Simulation summary

formula; method; Ta-I bond length in the transition state (breaking bond) [angstrom]; d_TS(I-Al), forming bond [angstrom]; magnitude of the imaginary vibrational wavenumber at the saddle point, slab kept rigid [1/cm]; q_ads(TS), net Bader charge [e]; ZPE correction to the forward barrier [eV]
surface reaction TaI5(ads) + AlCl2(ads) → TaI4(ads) + AlCl2I(ads) on Al-terminated Al3Ta(110); rev-vdW-DF2; 3.31; 3.00; 45; -2.48; 0.00